Computed values

According to HSE06, interstitial-type H defect near the boundary of non-crystalline Al₂O₃ on non-crystalline InGa₃Zn₂O₈ (distance to interface 1 = 4.0 Å, in a-InGa₃Zn₂O₈, CN(O) = 1 at q = +1, CN(Ga) = 1 and CN(Zn) = 1 at q = -1) (remark: one site in one model; a metastable level; the glass itself may hold the carrier; includes a wider rearrangement of the stack; this method missed its lab check) has a vertical charge transition level above the VBM of amorphous InGa₃Zn₂O₈ (charge 0 → -1) of 2.11 eV, a relaxation energy after the vertical transition from charge 0 to -1 of 1.30 eV and a mass-weighted structural difference between the equilibrium geometries in charge states 0 and -1 of 4.6 amu^½ Å.